We ran DFT (r2SCAN) on PbNa (I4$_{1}$/acd) and found that its bulk modulus is 18 GPa. When CrInMgS$_{4}$ (Imma) is calculated with DFT (r2SCAN), the bulk modulus is 78 GPa. When Y4HfIr5 (P4/mmm) is calculated with DFT (r2SCAN), the bulk modulus is 151 GPa. We ran r²SCAN+rVV10 on C$_{2}$H$_{6}$MgO$_{6}$ (Pbca) and found that its bulk modulus is 44 GPa. When VMg$_{2}$SbO$_{6}$ (R3) is calculated with DFT (r2SCAN), the bulk modulus is 186 GPa. We ran DFT (r2SCAN) on SrP$_{2}$TeO$_{8}$ (P2$_{1}$/c) and found that its bulk modulus is 66 GPa. When V$_{2}$CrO$_{6}$ (P$\bar{1}$) is calculated with r²SCAN+U, the bulk modulus is 82 GPa. When LaY2P3 (P-3m1) is calculated with DFT (r2SCAN), the bulk modulus is 84 GPa. When CaNiRhSi2 (I-4m2) is calculated with DFT (r2SCAN), the bulk modulus is 121 GPa. We ran DFT (r2SCAN) on ScYLa$_{2}$S$_{6}$ (P2$_{1}$/c) and found that its bulk modulus is 74 GPa. We ran DFT (r2SCAN) on BaZn3P3 (Pm-3n) and found that its bulk modulus is 68 GPa. When CdCl2-type CoCl$_{2}$ is calculated with r²SCAN+U+rVV10, the bulk modulus is 28 GPa. Experiment gives it a bulk modulus of 22.9 GPa. We ran DFT (r2SCAN) on Pt$_{6}$Ca$_{2}$As (C2/m) and found that its bulk modulus is 152 GPa. When KWO$_{8}$P$_{2}$ (P2$_{1}$/c) is calculated with r²SCAN+U, the bulk modulus is 39 GPa. We ran DFT (r2SCAN) on GaIrRhY$_{2}$ (Imm2) and found that its bulk modulus is 123 GPa. When GaCuPdRh (F$\bar{4}$3m) is calculated with DFT (r2SCAN), the bulk modulus is 197 GPa. When Al$_{3}$Er$_{2}$Ge$_{4}$ (Cmce) is calculated with DFT (r2SCAN), the bulk modulus is 84 GPa. We ran r²SCAN+rVV10 on Mg(BC$_{4}$N$_{4}$)$_{2}$·2H$_{2}$O (I$\bar{4}$2d) and found that its bulk modulus is 23 GPa. When CoLaTeO$_{6}$ (P312) is calculated with r²SCAN+U, the bulk modulus is 155 GPa. We ran DFT (r2SCAN) on Ru$_{3}$FeV$_{4}$ (Pmmm) and found that its bulk modulus is 226 GPa. When NbPdGe (Pnma) is calculated with DFT (r2SCAN), the bulk modulus is 188 GPa. We ran r²SCAN+rVV10 on InAgGeSe$_{4}$ (I$\bar{4}$) and found that its bulk modulus is 32 GPa. We ran DFT (r2SCAN) on Fe$_{2}$RbS$_{3}$ (Cmcm) and found that its bulk modulus is 19 GPa. When Sn$_{6}$Ta$_{6}$Zr (P6/mmm) is calculated with DFT (r2SCAN), the bulk modulus is 128 GPa. We ran DFT (r2SCAN) on CuRbO (I4/mmm) and found that its bulk modulus is 31 GPa. When InAu$_{6}$Ag$_{2}$ (C2/m) is calculated with DFT (r2SCAN), the bulk modulus is 129 GPa. When GaRuY$_{2}$C (P4/mmm) is calculated with DFT (r2SCAN), the bulk modulus is 116 GPa. We ran DFT (r2SCAN) on TiP (P6$_{3}$/mmc) and found that its bulk modulus is 146 GPa. When CuPtNi (Imm2) is calculated with DFT (r2SCAN), the bulk modulus is 195 GPa. We ran DFT (r2SCAN) on YAgSn (P-62m) and found that its bulk modulus is 78 GPa. We ran DFT (r2SCAN) on Ru$_{2}$SrB$_{2}$ (I4/mmm) and found that its bulk modulus is 103 GPa. We ran DFT (r2SCAN) on Nb$_{2}$O$_{2}$F$_{3}$ (C2/c) and found that its bulk modulus is 107 GPa.